Computed values

HfRu2FeC in C2/m by r2SCAN => density of states within about 0.4 eV of the Fermi level 0.428 states/eV per atom
rhombohedral Co3Cu2 in R-3m, No. 166, (10-11)-oriented surface, 6.4-Å-thick slab by optB88-vdW => magnetic moment 1.0 μB per atom
tetragonal FeAlGe in P4/nmm, No. 129, (001)-oriented surface, 21.9-Å-thick slab by HISS => density of states within about 0.2 eV of the Fermi level 0.298 states/eV per atom
monoclinic Tl2MoO4 in C2, No. 5, calcium dopant on a thallium site (CaTl) (6-fold site), on 1 of 8 sublattice sites by LDA => calculated widest gap near the Fermi level 2.843 eV, calculated gap between filled and empty levels 0.000 eV
tetragonal NiCu2Al3 in P4/mmm, No. 123, cobalt dopant on a copper site (CoCu), on 1 of 8 sublattice sites by r2SCAN => density of states within about 0.4 eV of the Fermi level 0.259 states/eV per atom
tetragonal AgGa2AsSe2 in I-4m2, No. 119 by r2SCAN => volume 24 Å³ per atom
tetragonal Mg5LaY2 in I4/mmm, No. 139, (100)-oriented surface, 7.9-Å-thick slab by HSE06 => work function 3.5 eV
delafossite AgAlO2 in R-3m, No. 166, arsenic dopant on an aluminum site (AsAl), on 1 of 16 sublattice sites by HSE06 => lattice constant a 2.910 Å, lattice constant c 18.37 Å, mean distance from the doped site to its 6 nearest neighbours 2.095 Å, change in volume per atom 1.723 %